[AMSET without the carriers' screening of phonons (r2SCAN's bands fitted to HSE06's, with spin-orbit coupling)] ternary skutterudite Rh2Ge3Se3 (#148): fraction of hole scattering due to polar phonons in the pure crystal at 600 K = 98 %, AMSET peak σS² along the most favorable axis divided by σS² along the least favorable axis at equal p-type doping and 600 K = 1.1, doping-optimised p-type AMSET power factor along the most favourable axis at 600 K = 12.2 μW/(cm K²), hole conductivity σp from AMSET (10¹⁹ holes/cm³, 600 K) = 219 S/cm, μp from AMSET at 600 K and 10¹⁹ holes/cm³ = 137 cm²/(V s)
[DFT (r2SCAN)] Li4V2F9 (P-3c1): computed energy band gap = 1.01 eV
[hybrid DFT (HSE06)] NaAgPdSe2 (#36): computed energy band gap = 0.44 eV
[r2SCAN+D4] Bi2Te (#164): bulk modulus = 32 GPa
[r2SCAN+rVV10] GaAlN2 (#33), (120)-oriented surface: E_vac − E_VBM = 5.87 eV
[DFT (r2SCAN)] NaZr2AsTe2 (#164): total magnetic moment per atom = 0.00 μB/atom
[r2SCAN+U+rVV10] Li2Mn2Si2O7 (#40): mean atomic volume = 11.6 A^3/atom
[derived from displacements and Berry phases for the dielectric response (r2SCAN+U)] Ca4FeAl5Si6O24(OH)2 (Pm): average frequency of the IR-active modes = 118 cm^-1
[DFT (r2SCAN)] BaSr5O6 (#12): total magnetic moment per atom = 0.00 μB/atom
[DFT (r2SCAN)] KPd2Pb (#59): shear modulus μ = 13 GPa, modulus of elasticity = 33 GPa
[r2SCAN, quasi-harmonic to first order] Gd3InO6 (#148): direction-averaged linear expansion coefficient αL(300 K) computed with the r2SCAN functional = 6.4 ppm/°C, mean linear CTE (300–1000 K, r2SCAN) = 7.4 ppm/°C, r2SCAN-calculated mean Grüneisen constant at 300 K = 1.21, r2SCAN thermal pressure coefficient at 300 K = 2.75 MPa/K
[r2SCAN+rVV10] stannite Cu2HgGeTe4 (I-42m): ρ_calc = 6.71 g/cm³, energy relative to the most stable decomposition products = 1 meV per atom, cohesion energy = 3.01 eV per atom [experiment: density = 6.743 g/cm³ (tetragonal, calculated from X-ray cell)]
[r2SCAN with the gap of HSE06, with independent particles] La2ZnFeO6 (C2/m): film extinction coefficient at 193 nm = 0.53, film refractive index at 193 nm = 2.21
[r2SCAN0] Sr3GeO5 (#140): mean atomic volume = 14.6 A^3/atom
[derived from AMSET without the carriers' screening of phonons (r2SCAN's bands fitted to HSE06's, with spin-orbit coupling), and from the phonons' Boltzmann equation (r2SCAN+rVV10)] Sr2CuGaO3S (P4/nmm): maximum p-type thermoelectric figure of merit at 600 K (κL scaled from 300 K) = 0.105
[hybrid DFT (HSE06)] SrAu2GeS4 (#23): computed smallest direct gap = 1.81 eV
[r2SCAN+rVV10] MgCdTeSe (R3m): lattice contribution to the thermal conductivity at 300 K, maximized over direction (Boltzmann equation, r2SCAN functional) = 7.02 W/(m K)
[DFT (r2SCAN)] MgMnSe2 (#115): ρ_calc = 3.84 g/cm³, energy relative to the most stable decomposition products = 7 meV per atom, cohesion energy = 3.70 eV per atom
[hybrid DFT (HSE06)] CaMnSnO4 (#26): mean atomic volume = 12.2 A^3/atom
[r2SCAN+rVV10] Sc3Si5 (#189): heat of formation = -0.65 eV per atom [experiment: Sc3Si5 (AlB2 type, P6/mmm): formation enthalpy = -569 kJ/mol, or -0.737 eV/atom (298 K)]
[DFT (r2SCAN)] Co4MnS8 (#216): heat of formation = -0.52 eV per atom
[Ziman's formula (on r2SCAN's electron-phonon coupling, with PBEsol's spin-orbit correction)] Th3Au (#63): (1/ρ)(dρ/dT) of the phonon-limited resistivity at 300 K in r2SCAN with any SOC correction = 0.340 % per K
[DFT (r2SCAN)] Nd2N (#166): heat of formation = -1.03 eV per atom
[a photodiode's simulation (drift-diffusion, with HSE06's gap and AMSET on r2SCAN's bands)] tetragonal BaWO4 (remark: for evenly absorbed light, since the calculation absorbs none): bandwidth (BW) as a photodiode = 0.13 GHz, saturation photocurrent density = 36.3 A/cm²